DFT results

r2SCAN meta-GGA gives ordered ZnSn0.5Si0.5N2 in I-4, #82 (+2% isotropic strain within the (001) plane) a lowest optical-branch frequency at the BZ center (negative for an imaginary mode) of 162.1 cm^-1, an average high-frequency dielectric constant of 5.757 and a zero-frequency electronic refractive index (directional average) of 2.399. r2SCAN meta-GGA gives Mg2GeO4 in Fd-3m (+3% uniaxial strain along [001], other dimensions held) a lowest optical-branch frequency at the BZ center (negative for an imaginary mode) of 196.5 cm^-1. DFT (PBEsol) predicts that Mn2Ge in P63/mmc, #194 (+0.5% isotropic strain within the (0001) plane) has a lowest optical-branch frequency at the BZ center (negative for an imaginary mode) of -28.09 cm^-1. DFT (PBEsol) gives Ni5SiAs in P4/mmm, #123 (uniaxially strained by +0.5% along [001]) a lowest optical-branch frequency at the BZ center (negative for an imaginary mode) of 148.3 cm^-1. r²SCAN+rVV10 gives SnGe2Se6 in C2/m (remark: doubtful: it relaxed to a cell whose proportions differ from the given one's by over 8%) a lowest optical-branch frequency at the BZ center (negative for an imaginary mode) of 51.75 cm^-1. r2SCAN meta-GGA gives Mg4PdCu in I422, #97 a lowest optical-branch frequency at the BZ center (negative for an imaginary mode) of 122.0 cm^-1. DFT (PBEsol) gives VCrIr3Mn3 in P-6m2, #187 (uniaxially strained by +2% along [11-20]) a lowest optical-branch frequency at the BZ center (negative for an imaginary mode) of 105.2 cm^-1. PET-OMat-S (machine-learned potential) predicts that EuOH in R-3m, #166 has a lowest optical-branch frequency at the BZ center (negative for an imaginary mode) of 93.65 cm^-1.